Crystal, System, Functional, r(S–H) of the scissile bond [angstrom], MBO(S–H) for the bond broken during the reaction, Rh-S internuclear distance for the bond formed in going from reactants to products [angstrom], Bond order (Mayer) of the Rh–S bond formed on going from reactants to products, Rh-H internuclear distance for the bond formed in going from reactants to products [angstrom], Bond order (Mayer) of the Rh–H bond formed on going from reactants to products
intermediate of the gas-phase oxidative addition Rh(EtCp) + H2S → RhH(EtCp)(SH), "triplet, with both the old and the new bonds", ωB97X-D3(BJ), 1.44, 0.74, 2.38, 0.60, 1.85, 0.24